4H-SiC (P63mc), S on C's site next to interstitial H, on the quasi-cubic site of C, net spin 0 μB at charge +3 and 1 μB at charge +2 by HSE06 (remark: a lower electronic state was found; it has rearranged away from the named sites; one charge is never the lowest (negative U); the pair isn't bound at some charges; one vibration describes it poorly; such barriers missed their lab check, and real ones can be far lower) → classical hole trapping barrier from configuration-coordinate potential energy curves, defect charge +2 before capture 0.21 eV
wurtzite ZnO (P63mc), Sb on Zn's site, net spin 0 μB at charge +3 and 1 μB at charge +2, in a metastable form at charge +2 by HISS (remark: one charge is never the lowest (negative U); such barriers missed their lab check, and real ones can be far lower) → classical hole trapping barrier from configuration-coordinate potential energy curves, defect charge +2 before capture 0.28 eV
anatase titanium(IV) oxide (I4$_1$/amd), N atom occupying an O lattice site, spin magnetic moments of 2 and 1 μB in charge states +3 and +2, respectively, metastable in charge state +2 by DD-r2SCAN (remark: one charge is never the lowest (negative U); one vibration describes it poorly; the host also self-traps holes; such barriers missed their lab check, and real ones can be far lower) → classical hole trapping barrier from configuration-coordinate potential energy curves, defect charge +2 before capture 0.21 eV, ΔE$_b$ for h⁺ capture (Marcus), initial charge state +2 0.12 eV
α-quartz silicon(IV) oxide, complex formed by a vacancy on the O sublattice and a C atom occupying a Si lattice site, spin magnetic moments of 0 and 1 μB in charge states -2 and -3, respectively, metastable in charge state -2 by HSE06 (remark: it has rearranged away from the named sites; an unsure charge correction; one vibration describes it poorly; such barriers missed their lab check, and real ones can be far lower) → classical e⁻ capture barrier (CCD curve crossing, q$_{initial}$ = -2) 1.41 eV
corundum (aluminum(III) oxide), native Al interstitial, spin state with total moment 0 μB for defect charge +3 and 1 μB for defect charge +2 by r2SCAN (remark: one charge is never the lowest (negative U); from an extrapolated curve; such barriers missed their lab check, and real ones can be far lower) → classical e⁻ capture barrier (CCD curve crossing, q$_{initial}$ = +3) 0.31 eV, Marcus barrier height for electron trapping at the defect with charge +3 0.30 eV, ΔE$_b$ for h⁺ capture (Marcus), initial charge state +2 0.81 eV
monoclinic hafnium(IV) oxide (P2$_1$/c), complex formed by a vacancy on the O sublattice and a C atom occupying an O lattice site, 4-fold Hf-coordinated O site (mean distance 2.20 Å) and 3-fold Hf-coordinated O site (mean distance 2.08 Å), total magnetic moment 1 μB for q = +1 and 0 μB for q = 0 by HSE06 (remark: one charge is never the lowest (negative U); such barriers missed their lab check, and real ones can be far lower) → classical e⁻ capture barrier (CCD curve crossing, q$_{initial}$ = +1) 1.35 eV, Marcus barrier height for electron trapping at the defect with charge +1 1.37 eV
zinc-blende ZnS, P atom occupying a S lattice site, spin state with total moment 1 μB for defect charge +2 and 0 μB for defect charge +1 by HISS (remark: one charge is never the lowest (negative U); the carrier changes its orbital on the way; such barriers missed their lab check, and real ones can be far lower) → classical hole trapping barrier from configuration-coordinate potential energy curves, defect charge +1 before capture 0.06 eV, ΔE$_b$ for h⁺ capture (Marcus), initial charge state +1 0.07 eV
wurtzite GaN (P63mc), Mn on Ga's site next to interstitial H, net spin 4 μB at charge +1 and 5 μB at charge 0 by DD-r2SCAN (remark: from an extrapolated curve; such barriers missed their lab check, and real ones can be far lower) → classical hole trapping barrier from configuration-coordinate potential energy curves, defect charge 0 before capture 0.15 eV
monoclinic gallium sesquioxide, complex formed by a vacancy on the Ga sublattice and a Ca atom occupying a Ga lattice site, Ga sites: CN = 4 to O, d$_{avg}$ = 1.84 Å, and CN = 6 to O, d$_{avg}$ = 2.00 Å, M = 0 μB (q = -2), 1 μB (q = -3), metastable at q = -2 by r2SCAN (remark: one charge is never the lowest (negative U); may be a broken-symmetry spin state; the pair isn't bound at some charges; an unsure charge correction; the host also self-traps holes; from an extrapolated curve; such barriers missed their lab check, and real ones can be far lower) → classical hole trapping barrier from configuration-coordinate potential energy curves, defect charge -3 before capture 0.07 eV, ΔE$_b$ for h⁺ capture (Marcus), initial charge state -3 0.01 eV
hexagonal lanthanum sesquioxide (P$\bar{3}$m1), Co atom occupying a La lattice site, spin state with total moment 5 μB for defect charge +1 and 4 μB for defect charge 0 by DD-r2SCAN (remark: the host also self-traps holes; such barriers missed their lab check, and real ones can be far lower) → classical hole trapping barrier from configuration-coordinate potential energy curves, defect charge 0 before capture 0.02 eV, ΔE$_b$ for h⁺ capture (Marcus), initial charge state 0 0.01 eV
bixbyite diindium trioxide (Ia$\bar{3}$), Te atom occupying an O lattice site, spin state with total moment 0 μB for defect charge +4 and 1 μB for defect charge +3 by HISS (remark: it has rearranged away from the named sites; one charge is never the lowest (negative U); the host also self-traps holes; such barriers missed their lab check, and real ones can be far lower) → classical hole trapping barrier from configuration-coordinate potential energy curves, defect charge +3 before capture 0.37 eV
C-type yttrium sesquioxide, Fe atom occupying an Y lattice site, 6-coordinate Y site, mean Y–O bond length 2.28 Å, spin-only moments 5 μB (charge 0) and 4 μB (charge -1) by HSE06 (remark: the host also self-traps holes; such barriers missed their lab check, and real ones can be far lower) → classical hole trapping barrier from configuration-coordinate potential energy curves, defect charge -1 before capture 0.93 eV, ΔE$_b$ for h⁺ capture (Marcus), initial charge state -1 0.87 eV
ordered Hf$_{0.5}$Zr$_{0.5}$O$_2$ (Pc), Au atom occupying a Hf lattice site, spin state with total moment 0 μB for defect charge +1 and 1 μB for defect charge 0 by HSE06 (remark: from an extrapolated curve; such barriers missed their lab check, and real ones can be far lower) → classical e⁻ capture barrier (CCD curve crossing, q$_{initial}$ = +1) 1.65 eV
elemental silicon, complex formed by an interstitial C atom and a substitutional Bi atom, spin state with total moment 1 μB for defect charge 0 and 0 μB for defect charge -1 by r2SCAN (remark: such barriers missed their lab check, and real ones can be far lower) → classical e⁻ capture barrier (CCD curve crossing, q$_{initial}$ = 0) 0.08 eV, Marcus barrier height for electron trapping at the defect with charge 0 0.07 eV, ΔE$_b$ for h⁺ capture (Marcus), initial charge state -1 0.73 eV
baddeleyite (zirconium(IV) oxide), Ni atom occupying a Zr lattice site, spin magnetic moments of 2 and 1 μB in charge states +2 and +1, respectively, metastable in charge state +1 by HISS (remark: the same atoms are lower as another defect; the host also self-traps holes; such barriers missed their lab check, and real ones can be far lower) → classical hole trapping barrier from configuration-coordinate potential energy curves, defect charge +1 before capture 0.03 eV, ΔE$_b$ for h⁺ capture (Marcus), initial charge state +1 0.03 eV
wurtzite AlN (P63mc), interstitial O, net spin 1 μB at charge -1 and 0 μB at charge -2, in a metastable form at charge -1 by r2SCAN (remark: one charge is never the lowest (negative U); such barriers missed their lab check, and real ones can be far lower) → classical e⁻ capture barrier (CCD curve crossing, q$_{initial}$ = -1) 0.35 eV, Marcus barrier height for electron trapping at the defect with charge -1 0.81 eV, ΔE$_b$ for h⁺ capture (Marcus), initial charge state -2 0.16 eV
zinc-blende SiGe (F-43m), vacancy of Si next to interstitial H, an ordered alloy, net spin 0 μB at charge +1 and 1 μB at charge 0 by HSE06 (remark: from an extrapolated curve; such barriers missed their lab check, and real ones can be far lower) → classical e⁻ capture barrier (CCD curve crossing, q$_{initial}$ = +1) 1.41 eV
beta-trisilicon tetranitride, complex formed by an interstitial H atom and a vacancy on the Si sublattice, spin magnetic moments of 0 and 1 μB in charge states +1 and 0, respectively, metastable in charge state 0 by DD-r2SCAN (remark: the same atoms are lower as another defect; such barriers missed their lab check, and real ones can be far lower) → classical hole trapping barrier from configuration-coordinate potential energy curves, defect charge 0 before capture 0.05 eV, ΔE$_b$ for h⁺ capture (Marcus), initial charge state 0 0.06 eV
tetragonal strontium titanium trioxide, Tc atom occupying a Ti lattice site, spin state with total moment 1 μB for defect charge +2 and 2 μB for defect charge +1 by r2SCAN (remark: the carrier changes its orbital on the way; depends on the cell's size; may include a distortion of the host itself; from an extrapolated curve; such barriers missed their lab check, and real ones can be far lower) → classical e⁻ capture barrier (CCD curve crossing, q$_{initial}$ = +2) 0.08 eV, classical hole trapping barrier from configuration-coordinate potential energy curves, defect charge +1 before capture 0.02 eV
indium gallium zinc oxide (P2/m), complex formed by an interstitial F atom and an Al atom occupying a Ga lattice site, ordered cation arrangement, net magnetization 3 μB (q = +2), 2 μB (q = +1) by HSE06 (remark: the same atoms are lower as another defect; the carrier changes its orbital on the way; from an extrapolated curve; such barriers missed their lab check, and real ones can be far lower) → classical e⁻ capture barrier (CCD curve crossing, q$_{initial}$ = +2) 0.52 eV, Marcus barrier height for electron trapping at the defect with charge +2 0.88 eV, ΔE$_b$ for h⁺ capture (Marcus), initial charge state +1 0.23 eV